## Pca2_1 Hf0.5Zr0.5O2 (001) slab in vacuum (6 cation layers), P along c, Hf and Zr in alternate planes, 1×2 periodicity, 2 OH⁻ on the positive polar surface and 2 H⁺ on the negative polar surface, doping 2 Nd_Hf and 1 V_O per 53 Å², dopant sites in the top cation layer of the positive polar surface
r2SCAN+rVV10 results
remark: not checked against measurements; includes a lasting rearrangement of the host
energy of solution of Nd from hexagonal Nd2O3, releasing monoclinic HfO2: -0.642 eV per Nd